Simulation summary

compound	case	theory	remark	net spin magnetic moment in charge state -1 [Bohr magnetons]	nearest-neighbour distance of the F atom (F–Si), q = -1 [Å]	IAO-based partial atomic charge on F at total charge -1 [e]	largest atomic Hirshfeld spin population, on N, charge state -1 [Bohr magnetons]
Si₂=N• dangling bond with added F near the polar-face Si₃N₄/GaN interface	1.8 Å into amorphous Si₃N₄ from interface 2 (N face, (0001̄), of GaN)	hybrid DFT (HSE06)	one site in one model; the passivant doesn't stay bonded at the defect; the defect moves or rebonds away from this site	1	1.601	-0.53	0.69